Simulation summary

| Formula | Case | Method | Remark | Result |
|---|---|---|---|---|
| gaseous TiCpMe3 | name: (cyclopentadienyl)trimethyltitanium | G0W0@ωB97X-D3(BJ)//ωB97X-D3(BJ) | not checked against measurements | binding energy of occupied level 1 counted down from the HOMO, degenerate levels counted once 9.2 eV; binding energy of occupied level 2 counted down from the HOMO, degenerate levels counted once 9.3 eV; binding energy of occupied level 3 counted down from the HOMO, degenerate levels counted once 9.5 eV; binding energy of occupied level 4 counted down from the HOMO, degenerate levels counted once 13.1 eV; binding energy of occupied level 5 counted down from the HOMO, degenerate levels counted once 13.3 eV; binding energy of occupied level 6 counted down from the HOMO, degenerate levels counted once 13.5 eV |
| gaseous MoO2Cl2(py) | name: dichlorodioxo(pyridine)molybdenum | G0W0@ωB97X-D3(BJ)//ωB97X-D3(BJ) | not checked against measurements | binding energy of occupied level 1 counted down from the HOMO, degenerate levels counted once 10.5 eV; binding energy of occupied level 2 counted down from the HOMO, degenerate levels counted once 10.7 eV; binding energy of occupied level 3 counted down from the HOMO, degenerate levels counted once 11.0 eV; binding energy of occupied level 4 counted down from the HOMO, degenerate levels counted once 11.4 eV; binding energy of occupied level 5 counted down from the HOMO, degenerate levels counted once 11.5 eV; binding energy of occupied level 6 counted down from the HOMO, degenerate levels counted once 11.6 eV |
| gaseous AlCl3(NH3) | name: amminetrichloroaluminium | G0W0@ωB97X-D3(BJ)//ωB97X-D3(BJ) | - | binding energy of occupied level 1 counted down from the HOMO, degenerate levels counted once 11.2 eV |
| gaseous NEt | name: ethylnitrene | G0W0@ωB97X-D3(BJ)//ωB97X-D3(BJ) | not checked against measurements | binding energy of occupied level 1 counted down from the HOMO, degenerate levels counted once 10.9 eV; binding energy of occupied level 2 counted down from the HOMO, degenerate levels counted once 12.1 eV; binding energy of occupied level 3 counted down from the HOMO, degenerate levels counted once 13.2 eV; binding energy of occupied level 4 counted down from the HOMO, degenerate levels counted once 13.5 eV; binding energy of occupied level 5 counted down from the HOMO, degenerate levels counted once 14.0 eV; binding energy of occupied level 6 counted down from the HOMO, degenerate levels counted once 14.5 eV |
| gaseous Ni(OAc)2 | name: bis(acetato)nickel | G0W0@ωB97X-D3(BJ)//ωB97X-D3(BJ) | not checked against measurements; a ground state's spin is unsure | binding energy of occupied level 1 counted down from the HOMO, degenerate levels counted once 10.4 eV; binding energy of occupied level 2 counted down from the HOMO, degenerate levels counted once 10.8 eV; binding energy of occupied level 3 counted down from the HOMO, degenerate levels counted once 10.9 eV; binding energy of occupied level 4 counted down from the HOMO, degenerate levels counted once 11.3 eV; binding energy of occupied level 5 counted down from the HOMO, degenerate levels counted once 11.3 eV; binding energy of occupied level 6 counted down from the HOMO, degenerate levels counted once 11.6 eV |
| gaseous AlMe2(nBu) | name: butyldimethylaluminium | G0W0@ωB97X-D3(BJ)//ωB97X-D3(BJ) | - | binding energy of occupied level 1 counted down from the HOMO, degenerate levels counted once 9.4 eV |
| gaseous AlMe2(nPr) | name: dimethyl(propyl)aluminium | G0W0@ωB97X-D3(BJ)//ωB97X-D3(BJ) | - | binding energy of occupied level 1 counted down from the HOMO, degenerate levels counted once 9.5 eV |
| gaseous AlMe2(OEt) | name: ethoxodimethylaluminium | G0W0@ωB97X-D3(BJ)//ωB97X-D3(BJ) | - | binding energy of occupied level 1 counted down from the HOMO, degenerate levels counted once 10.1 eV |
| gaseous Y(NMe2)2(OH) | name: bis(dimethylamido)(hydroxo)yttrium | G0W0@ωB97X-D3(BJ)//ωB97X-D3(BJ) | not checked against measurements | binding energy of occupied level 1 counted down from the HOMO, degenerate levels counted once 7.7 eV; binding energy of occupied level 2 counted down from the HOMO, degenerate levels counted once 8.0 eV; binding energy of occupied level 3 counted down from the HOMO, degenerate levels counted once 9.9 eV; binding energy of occupied level 4 counted down from the HOMO, degenerate levels counted once 10.5 eV; binding energy of occupied level 5 counted down from the HOMO, degenerate levels counted once 11.0 eV; binding energy of occupied level 6 counted down from the HOMO, degenerate levels counted once 12.6 eV |
| gaseous AlI3 | name: aluminium triiodide | G0W0@ωB97X-D3(BJ)//ωB97X-D3(BJ) | - | binding energy of occupied level 1 counted down from the HOMO, degenerate levels counted once 9.8 eV |
| gaseous IrS3 | name: iridium trisulfide | G0W0@ωB97X-D3(BJ)//ωB97X-D3(BJ) | not checked against measurements; spin-contaminated | binding energy of occupied level 1 counted down from the HOMO, degenerate levels counted once 8.7 eV; binding energy of occupied level 2 counted down from the HOMO, degenerate levels counted once 9.5 eV; binding energy of occupied level 3 counted down from the HOMO, degenerate levels counted once 9.7 eV; binding energy of occupied level 4 counted down from the HOMO, degenerate levels counted once 10.1 eV; binding energy of occupied level 5 counted down from the HOMO, degenerate levels counted once 10.2 eV; binding energy of occupied level 6 counted down from the HOMO, degenerate levels counted once 10.9 eV |
| gaseous Hf(NCO)3 | name: tris(isocyanato)hafnium | G0W0@ωB97X-D3(BJ)//ωB97X-D3(BJ) | not checked against measurements | binding energy of occupied level 1 counted down from the HOMO, degenerate levels counted once 7.7 eV; binding energy of occupied level 2 counted down from the HOMO, degenerate levels counted once 11.4 eV; binding energy of occupied level 3 counted down from the HOMO, degenerate levels counted once 11.7 eV; binding energy of occupied level 4 counted down from the HOMO, degenerate levels counted once 16.1 eV; binding energy of occupied level 5 counted down from the HOMO, degenerate levels counted once 16.2 eV; binding energy of occupied level 6 counted down from the HOMO, degenerate levels counted once 16.4 eV |